DFT results

Compound; Space group; System; Functional; Independent-particle refractive index in the long-wavelength limit; Long-wavelength birefringence in the independent-particle approximation
Ca7Ta16TeO48; I-42m; gap: HSE06, wavelength: 589, thickness: 500; r²SCAN with independent particles and HSE06's gap, at long wavelengths; 2.18; 0.051
Fe2TiSi; Fm-3m; gap: G0W0, wavelength: 589, thickness: 500; r²SCAN with independent particles and G0W0's gap, at long wavelengths; 4.97; 0.000
Ru11TcO47Br; P1; gap: HSE06, wavelength: 589, thickness: 500; r²SCAN with independent particles and HSE06's gap, at long wavelengths; 2.28; 0.015
AuRhS2; R-3m; gap: HSE06, wavelength: 589, thickness: 500; r²SCAN+rVV10 with independent particles and HSE06's gap, at long wavelengths; 3.27; 0.245